First-principles data

thermal AB cycle for Ru ALD on Ru(0001) (A: Ru(C6H6)(tmm), B: NH3), doses: 10 Pa for 2 s then 100 Pa for 10 s, with 5 s purges, tmm: trimethylenemethane | a mean-field microkinetic model on RPBE//rev-vdW-DF2 (worse than guessing on published processes) (remark: this model missed its lab check; the model has no sink for the precursor's carbon, so any that stays limits growth; no growth of Ru; that may be false, as this functional puts deposition too far uphill) | net Ru GPC at 100 °C 0.00 atoms/nm² | net Ru GPC at 200 °C 0.00 atoms/nm² | net Ru GPC at 300 °C 0.00 atoms/nm² | net Ru GPC at 400 °C 0.00 atoms/nm²